Calculated properties

- bare Ru(0001), tricarbonyl(1,3-cyclohexadiene)ruthenium adsorbed on a full inhibitor layer of butanethiol (bound by BuSH → C4H9S* + ½ H2; 5.7 per nm²), less one molecule per cell,, 1.57 nm² cell: r2SCAN+rVV10 shortest H···H distance between the molecule and an inhibitor 2.27 Å, vertical distance of the precursor's Ru above the undisturbed layer's highest heavy atom 1.7 Å, adsorbate net charge from Bader analysis -0.01 e
- bare W(110), bis(tert-butylimido)bis(dimethylamido)molybdenum adsorbed on a full inhibitor layer of acetic acid (bound by AcOH → C2H3O2* + ½ H2; 7.4 per nm²), 1.48 nm² cell: r2SCAN+rVV10 shortest H···H distance between the molecule and an inhibitor 2.27 Å, vertical distance of the precursor's Mo above the undisturbed layer's highest heavy atom 4.7 Å, adsorbate net charge from Bader analysis 0.01 e